First-principles data

amorphous In-Zn oxide (In:Zn = 1:2), Zn atom (neighbours O at 1.90, 1.92 and 1.96 Å; nearest metal Zn at 2.91 Å; 2.24 Å from the defect) at an O vacancy (charge +2; the missing O was bonded to 2 In and 2 Zn; nearest metals In at 2.2 Å, Zn at 2.2 Å, In at 2.3 Å, Zn at 2.8 Å and Zn at 3.4 Å); DFT (r2SCAN) (remark: not checked against measurements; a learned potential made the glass; without the cell's charged background, about 0.2 eV higher per unit of positive charge; with the core hole its sign may differ); initial-state Zn 1s binding-energy shift (relative to its element's mean in the defect-free film) 0.91 eV; initial-state Zn 1s binding-energy shift (relative to the same atom without the defect) 0.85 eV